Computed values

PET-OMat-S (machine-learned potential) predicts that Ni3Ti2Si4 [Cmce] has a mean atomic volume of 12.7 Å³ per atom.